DFT results

compound, case, method, remark, result
O vacancy with added H near the interface of SiO2 on the polar faces of 4H-SiC (model 3), "a-SiO2, 0.8 Å from interface 1 with the Si-terminated (0001) face of 4H-SiC", HISS, one site in one model; not checked against measurements, "defect passivation energy (products minus reactants) for a molecular H2 reservoir, with EF midway between the VBM and CBM of 4H-SiC 0.54 eV"
O-vacancy–2H complex near the interface of an orthorhombic Hf0.5Zr0.5O2(100) layer on amorphous SiO2, "3.0 Å beyond interface 1, inside orthorhombic Hf0.5Zr0.5O2", HISS, one site in one model; a nearby site is lower; a lower state of another sort isn't counted; the passivant doesn't stay bonded at the defect; its depth differs with its charge; not checked against measurements, "reaction energy for defect passivation by H2 molecules (negative for exothermic), Fermi level at gap centre of orthorhombic-phase Hf0.5Zr0.5O2 -0.28 eV"
near-interface P–H complex (P on the Si site) in SiO2/Si(001), "located in Si, interface 1 at a distance of 7.8 Å", r2SCAN meta-GGA, one site in one model; the passivant doesn't stay bonded at the defect; not checked against measurements, "passivation reaction energy referenced to molecular H2 (EF at Si mid-gap, negative = exothermic) 1.14 eV"
Au on Si's site with added H near the interface of SiO2 on Si0.75Ge0.25(001) strained to Si, "depth in Si0.75Ge0.25 = 3.6 Å, relative to interface 1", HISS, one site in one model; not checked against measurements, "final-minus-initial energy of the passivation reaction, exchanging atoms with molecular H2, at EF = Ev + Eg/2 of Si0.75Ge0.25 0.34 eV"
(V_N + 2H) defect near the interface of Al2SiO5 with the GaN(0001) substrate, 1.5 Å into the GaN from its (0001) gallium-face interface with Al2SiO5 (interface 1), r2SCAN meta-GGA, one site in one model; the defect moves or rebonds away from this site; includes a wider rearrangement of the stack; not checked against measurements, "final-minus-initial energy of the passivation reaction, exchanging atoms with molecular H2, at EF = Ev + Eg/2 of GaN 1.31 eV"
an In vacancy with added 2 H near the interface of amorphous HfO2 on amorphous In2O3, 0.8 Å into the amorphous In2O3 from interface 1, r2SCAN meta-GGA, one site in one model; not checked against measurements, "ΔE_pass relative to H2 molecules, EF at mid-gap of a-In2O3 (negative = exothermic) -4.69 eV"
O vacancy with added 2 H near the interface of HfO2/SiO2 on Si(001), "a-SiO2 region, 0.1 Å from interface 1 (top face of Si(001) facing SiO2)", HISS, one site in one model; not checked against measurements, "passivation reaction energy referenced to molecular H2 (EF at Si mid-gap, negative = exothermic) -0.25 eV"
near-interface Ti–H complex (Ti on the Si site) in Si4O5N2/Si(001), "located in Si, interface 1 at a distance of 3.1 Å", HISS, one site in one model; not checked against measurements, "passivation reaction energy referenced to molecular H2 (EF at Si mid-gap, negative = exothermic) -0.12 eV"
"silicon dangling bond back-bonded to three N atoms with an H atom added, near the interface of Si3N4 on GaN(1-100)", at a depth of 5.0 Å in amorphous Si3N4 from interface 2, HSE06 hybrid DFT, one site in one model; a lower structure may be missing; a form with H as a separate proton is probably lower; not checked against measurements, "final-minus-initial energy of the passivation reaction, exchanging atoms with molecular H2, at EF = Ev + Eg/2 of GaN 0.50 eV"
Mg on Ga's site with added H near the interface of pseudomorphic Al0.25Ga0.75N on GaN(0001), "3.7 Å into the GaN from interface 1, the Ga face, (0001), of GaN against Al0.25Ga0.75N", r2SCAN meta-GGA, one site in one model; not checked against measurements, "final-minus-initial energy of the passivation reaction, exchanging atoms with molecular H2, at EF = Ev + Eg/2 of GaN 0.13 eV"
an O vacancy with added H near the interface of amorphous ZrO2 on amorphous Al2O3, 5.2 Å into the amorphous Al2O3 from interface 1, HISS, one site in one model; a nearby site is lower; a lower state of another sort isn't counted; a lower structure may be missing; the passivant doesn't stay bonded at the defect; includes a wider rearrangement of the stack; its depth differs with its charge; not checked against measurements, "ΔE_pass relative to H2 molecules, EF at mid-gap of a-ZrO2 (negative = exothermic) -2.17 eV"
an O vacancy with added 2 H near the interface of SiO2 on Si0.5Ge0.5(001) strained to Si, 0.3 Å into the Si0.5Ge0.5 from interface 1, HSE06 hybrid DFT, one site in one model; not checked against measurements, "final-minus-initial energy of the passivation reaction, exchanging atoms with molecular H2, at EF = Ev + Eg/2 of Si0.5Ge0.5 -0.46 eV"